DFT results

* monoclinic BaSrHf₃S₈ (Cm, #8): vdW-DF-cx (remark: doubtful: it includes the strain energy of another functional's geometry) energy of mixing ΔE_mix (reference states: Sr₂Hf₃S₈ and Ba₂Hf₃S₈, both in space group C2/m) 3.830 meV per atom